{"formula": "gas-phase ion-pair formation e⁻ + SeH(iPr) → SeH⁻ + iPr⁺ + e⁻", "xc": "CCSD(T)//ωB97X-D3(BJ)", "remark": "not checked against measurements", "thermodynamic energy threshold E_thr at 0 K [eV]": 7.88}
{"formula": "the gas-phase dissociative ionization e⁻ + H3PO4 → HOPO2OH + H⁺ + 2 e⁻", "case": "parent molecule: phosphoric acid", "xc": "r2SCAN-D4//ωB97X-D3(BJ)", "remark": "not checked against measurements", "thermodynamic energy threshold E_thr at 0 K [eV]": 18.00}
{"formula": "gas-phase ion-pair formation e⁻ + BH2(OMe) → BH2⁺ + OCH3⁻ + e⁻", "xc": "r2SCAN-D4//ωB97X-D3(BJ)", "remark": "not checked against measurements", "thermodynamic energy threshold E_thr at 0 K [eV]": 12.83}
{"formula": "the gas-phase dissociative ionization e⁻ + Fe(CO)3(SMe2) → Fe(CO)2(SMe2) + CO⁺ + 2 e⁻", "xc": "PBE0-D3(BJ)//ωB97X-D3(BJ)", "remark": "not checked against measurements; a ground state's spin is unsure", "thermodynamic energy threshold E_thr at 0 K [eV]": 15.54}
{"formula": "gas-phase dissociative electron attachment e⁻ + InH2Ph → InHPh + H⁻", "xc": "r2SCAN-D4//ωB97X-D3(BJ)", "remark": "not checked against measurements", "thermodynamic energy threshold E_thr at 0 K [eV]": 2.25}
{"formula": "gas-phase dissociative electron attachment e⁻ + GeCl2(NHMe2) → GeCl2⁻ + HNMe2", "xc": "PBE0-D3(BJ)//ωB97X-D3(BJ)", "remark": "not checked against measurements", "thermodynamic energy threshold E_thr at 0 K [eV]": -0.31}
{"formula": "the gas-phase dissociative electron attachment e⁻ + SiMe2(vinyl) → SiMe(vinyl) + CH3⁻", "xc": "CCSD(T)//ωB97X-D3(BJ)", "remark": "not checked against measurements", "thermodynamic energy threshold E_thr at 0 K [eV]": 2.53}
{"formula": "gas-phase dissociative ionization e⁻ + Zr(CH2tBu)Cl3 → Zr(CH2tBu)Cl2 + Cl⁺ + 2 e⁻", "xc": "ωB97M-V//ωB97X-D3(BJ)", "remark": "not checked against measurements", "thermodynamic energy threshold E_thr at 0 K [eV]": 18.09}
{"formula": "gas-phase dissociative ionization e⁻ + Si(CH2Ph)Cl3 → SiCl3⁺ + CH2Ph + 2 e⁻", "xc": "ωB97M-V//ωB97X-D3(BJ)", "remark": "not checked against measurements", "thermodynamic energy threshold E_thr at 0 K [eV]": 11.30}
{"formula": "the gas-phase dissociative electron attachment e⁻ + MoHCl2 → MoHCl⁻ + Cl", "xc": "PBE0-D3(BJ)//ωB97X-D3(BJ)", "remark": "not checked against measurements", "thermodynamic energy threshold E_thr at 0 K [eV]": 2.14}
{"formula": "dissociative (e,2e) reaction of gas-phase In(O)H leading to neutral InH and the O⁺ ion", "xc": "PBE0-D3(BJ)//ωB97X-D3(BJ)", "remark": "not checked against measurements", "thermodynamic energy threshold E_thr at 0 K [eV]": 17.07}
{"formula": "gas-phase dissociative ionization e⁻ + PtMe2(cod) → PtMe(cod) + CH3⁺ + 2 e⁻", "case": "cod: 1,5-cyclooctadiene", "xc": "r2SCAN-D4//ωB97X-D3(BJ)", "remark": "not checked against measurements", "thermodynamic energy threshold E_thr at 0 K [eV]": 13.02}
{"formula": "gas-phase dissociative ionization e⁻ + SeEtF → SeF⁺ + C2H5 + 2 e⁻", "xc": "ωB97M-V//ωB97X-D3(BJ)", "remark": "not checked against measurements", "thermodynamic energy threshold E_thr at 0 K [eV]": 12.46}
{"formula": "gas-phase dissociative electron attachment e⁻ + Ta(O)Me → TaMe⁻ + O", "xc": "r2SCAN-D4//ωB97X-D3(BJ)", "remark": "not checked against measurements", "thermodynamic energy threshold E_thr at 0 K [eV]": 7.64}
{"formula": "gas-phase dissociative electron attachment e⁻ + ReO2(OMe) → ReO2 + OCH3⁻", "xc": "CCSD(T)//ωB97X-D3(BJ)", "remark": "not checked against measurements; some of this molecule's thresholds have a large triples correction", "thermodynamic energy threshold E_thr at 0 K [eV]": 3.34}
{"formula": "dissociative (e,2e) reaction of gas-phase FeCl₂ leading to neutral FeCl and the Cl⁺ ion", "xc": "B2GP-PLYP-D3(BJ)//ωB97X-D3(BJ)", "remark": "not checked against measurements; a ground state's spin is unsure", "thermodynamic energy threshold E_thr at 0 K [eV]": 17.50}